{"formula": "Ba3Pd2In9", "sg": "#71", "xc": "r²SCAN", "states at the Fermi level [per eV per atom]": 0.42}
{"formula": "Ti6TaIr5", "sg": "#65", "xc": "r²SCAN", "reflectance (450 nm) [%]": 52, "reflectance (550 nm) [%]": 62, "reflectance (633 nm) [%]": 66, "reflectance (650 nm) [%]": 66}
{"formula": "arsenic triselenide", "sg": "#11", "xc": "r²SCAN+rVV10", "elastic constant (C46) [GPa]": -5.3}
{"formula": "PdInSn2", "sg": "#11", "xc": "r²SCAN", "interband ε2 (0.5 eV)": 103, "interband ε2 (0.75 eV)": 72, "interband ε2 (1 eV)": 55, "interband ε2 (1.25 eV)": 45, "interband ε2 (1.5 eV)": 37, "interband ε2 (2 eV)": 26}
{"formula": "Tl3Cu3Ta2S8", "sg": "C2", "xc": "r²SCAN+rVV10", "energy above hull [meV/atom]": 0.0, "cohesive energy [eV/atom]": 4.55, "density [g/cm³]": 6.19, "formation energy with spin-orbit coupling [eV/atom]": -0.725}
{"formula": "RaZr(PO4)2", "sg": "#12", "xc": "r²SCAN shifted to the HSE06 gap", "onset of direct absorption at 1 per μm [eV]": 6.28, "calculated onset above band gap [eV]": 0.12, "onset of direct absorption at 10 per μm [eV]": 6.64, "direct absorption at 589 nm [per μm]": 0.00, "efficiency of an ideal solar cell 0.5 μm thick by direct absorption [%]": 0.0}
{"formula": "CaBi2S4", "sg": "#63", "xc": "r²SCAN+rVV10 shifted to the HSE06 gap", "refractive index at long wavelengths": 3.25, "electronic permittivity": 10.5, "refractive index at 589 nm": 3.91, "birefringence at long wavelengths": 0.226, "birefringence at 589 nm": 0.584, "onset of direct absorption at 1 per μm [eV]": 1.89}
{"formula": "Mg8In3Sn2", "sg": "#65", "xc": "r²SCAN", "states at the Fermi level per eV per atom of its element (In 5s)": 0.11, "states at the Fermi level per eV per atom of its element (In 5p)": 0.55, "states at the Fermi level per eV per atom of its element (Sn 5s)": 0.020, "states at the Fermi level per eV per atom of its element (Sn 5p)": 0.27}